First-principles data

Compound & Space group & System & Functional & Remark & Result \\
\hline
amorphous SiO2 with 4.1 OH per nm² & - & Br atom (in a molecule with no bond to the surface; bonded to Ti; one of 4 alike) of intact adsorbed TiBr4, coverage 0.69 per nm² & PBEsol ΔSCF on r2SCAN+rVV10 geometries & not checked against measurements; one small patch, and a learned potential made the glass; the surface is metastable, as it has a lower form & chemical shift ΔE$_b$ of the bromine 3d5/2 binding energy relative to bromine bonded to titanium in TiBr$_4$ vapour -0.79 eV \\
a Si vacancy with added 3 H near the interface of Si3N4 on Si(001) & - & 1.2 Å into the Si from interface 1 & HISS & one site in one model; the defect moves or rebonds away from this site; includes a wider rearrangement of the stack; a nearby site is lower; a lower state of another sort isn't counted; its depth differs with its charge; not checked against measurements & E$_b$ relative to 3 free H atoms (positive if bound), at fixed charge q = +1 10.08 eV \\
Ge(110), with one H on each top Ge atom & - & etch step (*Ge)(*GeH)GeI2 + HI(g) → (*Ge)GeI3 + *GeH2 (HI breaking the Ge-Ge chain bond; once the site has reacted with 1 HI), 1.36 nm² cell & HSE06-D3(BJ)//r2SCAN+rVV10 & r2SCAN+rVV10 missed its lab check on barriers; a higher saddle may lie on the way; a lower path may exist; other bonds change too; the saddle covers only a later part of the step & E$_{act}$ (adsorbed reactants → TS) 1.21 eV; TS energy relative to isolated reactants 0.84 eV; largest energy rise from any state to a later one on the reaction profile (overall barrier) 1.21 eV \\
cleavage of Si$_2$H$_6$* into SiH$_3$SiH$_2$* + H* on a tetragonal WSi$_2$(112) slab terminated by Si and pre-covered by 4.8 CH$_3$ per nm² & - & in-plane cell area 1.24 nm² & rev-vdW-DF2 & not checked against measurements; the layer rearranges into a higher form than its reference, and a lower one may exist & Δ$_r$E for separately adsorbed species 0.12 eV \\
tetragonal Ta$_4$N$_3$ & I4/mmm & Ni$_{i}$ diffusion, rock-salt (B1) derivative with ordered vacancies & optB86b-vdW on r2SCAN geometries & not checked against measurements; a lower path may be missing & activation energy for migration within the (001) plane 4.17 eV; upper bound on the barrier to 3D long-range migration, E$_m$ 4.39 eV; highest saddle-point energy along the Ni diffusion path relative to bulk Ni 6.34 eV \\
4H-SiC & P63mc & Si on C's site next to a vacancy of C, on the quasi-cubic site of C and the quasi-cubic site of C, net spin 1 μB at charge -1 and 0 μB at charge -2 & DD-r2SCAN & the same atoms are lower as another defect; it has rearranged away from the named sites; such values missed their lab check & reorganization energy in charge state -1, from the optimized geometry of charge state -2 0.52 eV; reorganization energy in charge state -2, from the optimized geometry of charge state -1 0.85 eV \\
cubic BN & F-43m & Si$_{B}$-v$_{N}$ pair, charge 0, spin 1, about C3v symmetry, nucleus: B with 4 N at 1.55 to 1.58 Å, 2.65 Å from the atom with the most spin, mean of 6 alike & DFT-HSE06 & - & C$_Q$(¹¹B) 0.15 MHz; site spin magnetisation (Voronoi-cell integration) 0.004 electrons; s contribution to the site's PAW-sphere spin magnetisation 0.001 electrons \\
the reactant complex of the gas-phase ligand exchange Pt(acac)2 + AlI3 → Pt(acac)I + Al(acac)I2 & - & singlet; acac: acetylacetonate & ωB97X-D3(BJ) & - & Al–O separation for the bond created by the reaction 1.88 Å; Al-O Mayer bond order (bond formed by the reaction) 0.62 \\
ordered Hf$_{0.5}$Zr$_{0.5}$O$_2$ & Pc & C$_{O}$-W$_{Hf}$ pair, polar orthorhombic phase, alternating Hf/Zr (001) layers, charge state +1, S = 1/2, O site coordinated by 2 Hf and 1 Zr (average distance 2.11 Å), approximately C1 symmetry & r2SCAN on HSE06 geometries & this charge is never the stable one & N↑ − N↓ summed over all C atoms 0.53 electrons; N↑ − N↓ summed over all Hf atoms 0.00 electrons; N↑ − N↓ summed over all O atoms 0.30 electrons; N↑ − N↓ summed over all W atoms 0.17 electrons; N↑ − N↓ summed over all Zr atoms 0.00 electrons \\
Mg diffusion along the coincidence interface of Cu(111) with N-terminated wurtzite AlN(000-1) & - & matched at 13:9 surface cells, rotated by 13.9°, AlN strained by -2.2% and -2.2% & DFT-PBEsol & the same calculation in r2SCAN missed its lab check; an idealized interface; the cell's two interfaces act on each other across the thin layer & energy of substitutional Mg above the most favourable Mg configuration there 0.14 eV; relative energy of the substitutional Mg–vacancy pair on Cu sites, referenced to the most stable Mg state there 0.65 eV; ΔE$_{int}$ for Mg (interstitial or interstitialcy, relative to the most stable Mg state there) 0.00 eV \\
step CH$_4$* → CH$_3$* + H* on CH$_3$-precovered Al$_3$Sc(111) (Al/Sc termination, 8.6 CH$_3$ nm⁻²) & - & in-plane cell area 1.16 nm² & rev-vdW-DF2 & not checked against measurements & Δ$_r$E for separately adsorbed species 0.88 eV \\
N at the Σ3 (112) symmetric tilt boundary with a [1-10] tilt axis in fcc iridium & - & interstitial solute, areal density 2.76 nm⁻² & PBEsol+SOC + Landauer transport & the same calculation in r2SCAN missed its lab check on pure metals' clean boundaries; the solute changed the boundary's structure; may not be converged & excess specific resistance relative to the clean boundary -0.039 fΩ m²; area-specific resistance 0.563 fΩ m²; mean probability of electron backscattering at the interface 51.7 %; ballistic Landauer conductance per unit area 0.9183 ×10¹⁵ S/m² \\
amorphous SiO$_2$ with one added Au atom & - & in the +1 charge state, mean over the most stable site of each cell & DFT-r2SCAN & this method missed its lab check; a learned potential made the glass & distance from Au to its nearest neighbor 2.10 Å \\
zinc-blende GaAs & F-43m & Ga$_{As}$-H$_{i}$ pair, lowest-energy configuration for each charge state & DFT-r2SCAN & - & relaxation volume in charge state -1 with the Fermi level at the valence band maximum 11.0 Å^3; V$_{rel}$ (q = -1, E$_F$ = CBM) -6.8 Å^3; min. slope of formation energy vs. (001) biaxial tensile strain across orientational variants of the defect, q = -1, E$_F$ = VBM -61 meV/%; (dE_f/dε_∥)_max over orientations, (001) biaxial strain, tension positive, q = -1, E$_F$ = E$_{VBM}$ -55 meV/%; strain derivative of the defect formation energy for uniaxial stress along [110] (tensile strain positive), charge state -1, E$_F$ at the VBM, minimum over defect orientations -32 meV/%; max ∂E$_{form}$/∂ε for [110] uniaxial stress, tension positive, maximum taken over orientations, charge state q = -1, ε$_F$ = VBM -23 meV/% \\
hydroxylated α-Al$_2$O$_3$(0001) surface with 15.3 nm⁻² of bridging OH & - & reaction O-WF5* + H2O → O-WF4(OH)* + HF (co-reactant's ligand exchange; following O-H* + WF6 → O-WF5* + HF; the grafted W is bonded to one O of the surface), in-plane supercell area of 1.37 nm² & r2SCAN+rVV10 & - & pre-reaction HOMO level of the slab relative to E$_{vac}$ -6.95 eV; position of the initial slab's lowest empty electronic state relative to E$_{vac}$ -4.42 eV; out-of-plane dipole moment change per cell from the starting surface to the transition state (outward positive) -0.17 e Å \\
hydroxylated bixbyite Y2O3(111), with 3.1 bridging OH per nm² & - & etch step HCl(g) → Cl (on 1 Y) + H (on 1 O) (HCl splitting its H-Cl bond, starting over Y and O), surface area of 1.94 nm² per cell & r2SCAN+rVV10 & not checked against measurements & product energy with respect to the separated reactants -2.28 eV \\